{"formula": "hexagonal RaIn₂P₂", "sg": "P6₃/mmc", "case": "neutral phosphorus self-interstitial (Pᵢ), 30-atom supercell, referenced to the pure elements", "xc": "hybrid DFT (HSE06)", "remark": "doubtful: it includes the strain energy of another functional's geometry", "ΔEf [eV]": 3.45}
{"formula": "orthorhombic InGa₅P₃As₃", "sg": "Pmm2", "case": "neutral arsenic-on-gallium antisite (As_Ga) (next to 4 As), 24-atom supercell, referenced to the pure elements", "xc": "SOGGA", "ΔEf [eV]": 2.06}
{"formula": "cubic La₄Rh₃", "sg": "I4̄3d", "case": "neutral rhodium-on-lanthanum antisite (Rh_La), La-rich environment, 28 atoms per supercell", "xc": "mBEEF", "remark": "doubtful: it includes the strain energy of another functional's geometry", "ΔEf [eV]": 3.68}
{"formula": "trigonal Ti₅NbC₂N₄", "sg": "P3m1", "case": "neutral niobium-on-titanium antisite (Nb_Ti) (site 4 of 5), 48-atom supercell, referenced to the pure elements", "xc": "TM", "remark": "doubtful: it includes the strain energy of another functional's geometry", "ΔEf [eV]": 1.34}